DFT results

When Nb₂W₅C₂N₅ in P-6m2 is calculated with LDA, the mean density of states in a window of roughly ±0.4 eV centred on E_F is 0.344 states/eV per atom.

We ran r2SCAN+rVV10 on a selenium atom occupying a tellurium lattice site (Se_Te) (site 2 of 4) in W₃VS₄Te₄ in P3m1 (1 of 16 replaced) and found that its ΔE_sub is -1.01 eV.

When the (100) surface of YOs2Si2 in I4/mmm (4.1 Å film) is calculated with PBEsol, the specific surface energy is 2.55 J/m^2.

We ran PET-OMAD-S (machine-learned potential) on HfZr₂Rh₃ in Immm (remark: without LO-TO splitting) and found that its top zone-centre optical mode is 183 cm^-1.

We ran HISS on a (010)-oriented Cu₂SnS₃ surface in Fdd2 (film 5.7 angstroms in thickness) (remark: doubtful: it includes the strain energy of another functional's geometry) and found that its specific surface energy is 0.53 J/m^2.

We ran PBEsol on a (100) film of Hf₂IrSi₂ (~8 Å thick, indexed on the ordered crystal's axes, outermost Ir replaced by Ru) and found that its work function Φ is 4.38 eV.

We ran HISS on the (10-10) surface of Cu2Al in P-3m1 (10.7 Å film) (remark: doubtful: it includes the strain energy of another functional's geometry) and found that its specific surface energy is 1.79 J/m^2.

We ran PBEsol on PbVAsO₆ in P312 and found that its calculated maximum gap around the Fermi energy is 0.296 eV and its calculated energy separation between the highest filled and lowest empty states is 0.296 eV.